Ba7Sr4Ca, (10-10) film, about 12 Å thick (on the ordered crystal's own axes), with Eu for the outermost Ba | DFT-PBEsol (remark: doubtful: the cells may differ in a second way, such as a distortion that only some of them made, so their differences needn't come from the stated change) | workfunction 2.66 eV
Ta2WCo9, (0001) film, about 12 Å thick ({111} on the underlying cubic axes) | DFT-r2SCAN | workfunction 5.05 eV
PtTi2 [I4/mmm], (1 0 0) surface plane, 6.3-Å-thick slab | DFT-r2SCAN | workfunction 3.64 eV
Pd3Co [R-3m], (11-20) surface plane, 8.1-Å-thick slab | DFT-PBEsol | workfunction 4.78 eV